Crystal, System, Method, Remark, "Energy of the oxidized interface relative to the stoichiometric one (uncorrected, referenced to O2 at 0 K) [eV per O added]"
(0001)-oriented wurtzite Al0.67Sc0.33N between shorted (111)-oriented aluminum electrodes, "8 cation planes thick, ordered alloy with zigzag chains of the rarer cation, fcc Al strained to fit the film, abrupt single-domain model, with 1/3 O added for each outermost cation at its top interface, polarized toward the top interface", RPBE on r2SCAN+rVV10 geometries, not checked against measurements; an electrode reconstructed; an electrode reconstructed in the reference capacitor; includes any change in the interface's reconstruction, -3.94
a shorted capacitor of polar (Pca21) Hf0.5Zr0.5O2 (001) between Ti-ended TiN(111) electrodes, "8 cation planes thick, ordered alloy, rock-salt TiN strained to fit the film, abrupt single-domain model, polarization counted from cubic fluorite, with 1 O added for each outermost cation at its top interface, polarized toward the top interface", PBEsol with a finer k-mesh on r2SCAN+rVV10 geometries, not checked against measurements; the reference film became distorted at an interface; includes any change in the interface's reconstruction, -4.94
shorted FeCAP made of (111)-oriented Pca21 Hf0.5Zr0.5O2 and Ru(0001) electrodes, "d = 6 cation planes, ordered cation sublattice, hcp Ru strained to be commensurate with the film, one domain, abrupt junctions, P referred to cubic fluorite, added O to outermost cation ratio of 1/4 at the top junction, P↓ (away from the top)", LDA on r2SCAN+rVV10 geometries, not checked against measurements; includes any change in the interface's reconstruction, -2.64
shorted FeCAP made of (001)-oriented Pca21 Hf0.5Zr0.5O2 and Mo(110) electrodes, "abrupt-interface single-domain slab with 8 cation planes, ordered cation arrangement, film lattice imposed in plane on bcc Mo, zero of polarization at cubic fluorite, 1/6 O inserted at the top interface per topmost cation, P toward the bottom electrode", PBEsol with a finer k-mesh on r2SCAN+rVV10 geometries, not checked against measurements; includes any change in the interface's reconstruction, -4.03
shorted FeCAP made of (001)-oriented Pca21 Hf0.5Zr0.5O2 and W(110) electrodes, "8 cation planes thick, ordered alloy, bcc W strained to fit the film, abrupt single-domain model, polarization counted from cubic fluorite, with 1 O added for each outermost cation at its top interface, polarized toward the top interface", RPBE on r2SCAN+rVV10 geometries, not checked against measurements; includes any change in the interface's reconstruction, -3.20